TaNbW2C2 (Pm, monoclinic)
functional: PBEsol
bulk modulus: 291 GPa

Au2InAl3 (P-4m2, tetragonal)
functional: MACE-MPA-0 (machine-learned potential)
bulk modulus: 85 GPa

Lu2Pd2Si (Immm)
functional: PBEsol
bulk modulus: 123 GPa

KC2N2Br (C2/m, monoclinic)
functional: r²SCAN
bulk modulus: 13 GPa

Tl2Ga2Se3Te (R3m)
functional: SevenNet-l3i5+D3(BJ) (machine-learned potential)
bulk modulus: 26 GPa

NaCa2AgBr6 (R3, rhombohedral)
functional: PET-OMat-S (machine-learned potential)
bulk modulus: 24 GPa

Ba2ZnCd3Al2Si2 (C2)
functional: PET-OMAD-S (machine-learned potential)
bulk modulus: 54 GPa

Hf2InGa (P4/mmm, tetragonal)
functional: PET-OMat-S (machine-learned potential)
bulk modulus: 102 GPa

YTaN2O (Ima2, orthorhombic)
functional: PBEsol
bulk modulus: 225 GPa

TaAuAl (P-62m, hexagonal)
functional: SevenNet-0 (machine-learned potential)
bulk modulus: 144 GPa

InAl3Sb2As2 (R3m, rhombohedral)
functional: PBEsol
bulk modulus: 57 GPa

Pb3SrO4 (Cmmm)
functional: optB88-vdW
bulk modulus: 96 GPa

CoCuAl (P4/nmm, tetragonal)
functional: SevenNet-0 (machine-learned potential)
bulk modulus: 134 GPa

Ti4Ga2CN (P-3m1, trigonal)
functional: PBEsol
bulk modulus: 158 GPa

B5N3As2 (Imm2, orthorhombic)
functional: r²SCAN
bulk modulus: 216 GPa

Ni4CuAgAl6 (C2/m, monoclinic)
functional: MACE-MPA-0 (machine-learned potential)
bulk modulus: 145 GPa